Simulation summary

TaZnGaGe (I-4m2) by DFT-HSE06 => single-crystal elastic constant C13 63.71 GPa, single-crystal elastic constant C33 248.9 GPa, single-crystal elastic constant C44 71.48 GPa, Poisson's ratio (Hill) 0.256, longitudinal sound velocity vl (polycrystalline) 4.911 km/s, polycrystalline transverse sound velocity 2.813 km/s
TaPt2Ni (I4/mmm) by DFT-PBEsol => single-crystal elastic constant C13 217.5 GPa, single-crystal elastic constant C33 424.1 GPa, single-crystal elastic constant C44 147.8 GPa, polarization-averaged intraband plasma energy 4.569 eV, in-plane Drude plasma frequency 4.385 eV, free-carrier plasma energy in the c direction 4.919 eV
AuIrS2 (R-3m) by DFT-PBEsol => single-crystal elastic constant C13 108.6 GPa, single-crystal elastic constant C33 342.1 GPa, single-crystal elastic constant C44 20.96 GPa, Poisson's ratio (Hill) 0.368, longitudinal sound velocity vl (polycrystalline) 4.317 km/s, polycrystalline transverse sound velocity 1.972 km/s
AgTlGeCl6 (P312) by DFT-PBEsol => single-crystal elastic constant C13 13.47 GPa, single-crystal elastic constant C33 18.25 GPa, single-crystal elastic constant C44 8.29 GPa, Poisson's ratio (Hill) 0.373, longitudinal sound velocity vl (polycrystalline) 2.578 km/s, polycrystalline transverse sound velocity 1.159 km/s
BaMgAu2 (R-3m) by HSE03 => single-crystal elastic constant C13 25.01 GPa, single-crystal elastic constant C33 58.49 GPa, single-crystal elastic constant C44 16.38 GPa, Poisson's ratio (Hill) 0.302, longitudinal sound velocity vl (polycrystalline) 2.873 km/s, polycrystalline transverse sound velocity 1.529 km/s
ZrAu2Ga (I4/mmm) by DFT-PBEsol => single-crystal elastic constant C13 135.2 GPa, single-crystal elastic constant C33 168.7 GPa, single-crystal elastic constant C44 35.55 GPa, polarization-averaged intraband plasma energy 5.200 eV, in-plane Drude plasma frequency 4.846 eV, free-carrier plasma energy in the c direction 5.846 eV
LaCdAsO (P4/nmm) by DFT-PBEsol => single-crystal elastic constant C13 43.90 GPa, single-crystal elastic constant C33 85.61 GPa, single-crystal elastic constant C44 32.54 GPa, Poisson's ratio (Hill) 0.266, longitudinal sound velocity vl (polycrystalline) 4.145 km/s, polycrystalline transverse sound velocity 2.339 km/s
NaRhSe2 (R3m) by DFT-PBEsol => single-crystal elastic constant C13 37.53 GPa, single-crystal elastic constant C33 72.68 GPa, single-crystal elastic constant C44 13.28 GPa, Poisson's ratio (Hill) 0.330, longitudinal sound velocity vl (polycrystalline) 3.942 km/s, polycrystalline transverse sound velocity 1.985 km/s
Na4BaAs2 (R-3m) by SG4 => single-crystal elastic constant C13 13.38 GPa, single-crystal elastic constant C33 43.23 GPa, single-crystal elastic constant C44 15.14 GPa, Poisson's ratio (Hill) 0.239, longitudinal sound velocity vl (polycrystalline) 3.871 km/s, polycrystalline transverse sound velocity 2.266 km/s
MgPb3Se3Te (R3m) by DFT-PBEsol => single-crystal elastic constant C13 15.65 GPa, single-crystal elastic constant C33 22.33 GPa, single-crystal elastic constant C44 13.21 GPa, Poisson's ratio (Hill) 0.328, longitudinal sound velocity vl (polycrystalline) 2.461 km/s, polycrystalline transverse sound velocity 1.246 km/s
TiNbWAl (P4mm) by DFT-HSE06 => single-crystal elastic constant C13 119.9 GPa, single-crystal elastic constant C33 249.4 GPa, single-crystal elastic constant C44 73.90 GPa, Poisson's ratio (Hill) 0.315, longitudinal sound velocity vl (polycrystalline) 5.545 km/s, polycrystalline transverse sound velocity 2.884 km/s
BeCd2ZnTe4 (R3m) by DFT-PBEsol => single-crystal elastic constant C13 30.60 GPa, single-crystal elastic constant C33 91.10 GPa, single-crystal elastic constant C44 17.29 GPa, Poisson's ratio (Hill) 0.318, longitudinal sound velocity vl (polycrystalline) 3.541 km/s, polycrystalline transverse sound velocity 1.831 km/s
TiPtO4 (I4_1md) by SG4 => single-crystal elastic constant C13 204.1 GPa, single-crystal elastic constant C33 408.8 GPa, single-crystal elastic constant C44 94.80 GPa, Poisson's ratio (Hill) 0.351, longitudinal sound velocity vl (polycrystalline) 6.612 km/s, polycrystalline transverse sound velocity 3.168 km/s
AgZn2AlSe4 (I-42m) by DFT-PBEsol => single-crystal elastic constant C13 54.19 GPa, single-crystal elastic constant C33 82.12 GPa, single-crystal elastic constant C44 32.02 GPa, Poisson's ratio (Hill) 0.336, longitudinal sound velocity vl (polycrystalline) 4.276 km/s, polycrystalline transverse sound velocity 2.127 km/s
Y2PTe (R-3m) by DFT-PBEsol => single-crystal elastic constant C13 55.57 GPa, single-crystal elastic constant C33 127.0 GPa, single-crystal elastic constant C44 65.89 GPa, polarization-averaged intraband plasma energy 3.995 eV, in-plane Drude plasma frequency 4.508 eV, free-carrier plasma energy in the c direction 2.691 eV
lithium niobate-type magnesium titanate by DFT-PBEsol => single-crystal elastic constant C13 99.59 GPa, single-crystal elastic constant C33 266.7 GPa, single-crystal elastic constant C44 74.72 GPa, Poisson's ratio (Hill) 0.289, longitudinal sound velocity vl (polycrystalline) 8.532 km/s, polycrystalline transverse sound velocity 4.649 km/s [observed: MgTiO3 (ilmenite structure, R-3): longitudinal speed of sound = 8.38 km/s (polycrystal), transverse speed of sound = 4.49 km/s (polycrystal)]